B1WC run on MgCdTeS in Pm, +5.4% shear strain between [001] and [010] finished: theoretical Eg^dir = 1.966 eV, E_strain = 3.110 meV atom⁻¹, shear component of the stress tensor = 0.653 GPa
PBEsol+D3(BJ) run on ordered Hg₀.₂₅Zn₀.₇₅S in P-43m finished: heat of formation = -0.69 eV/atom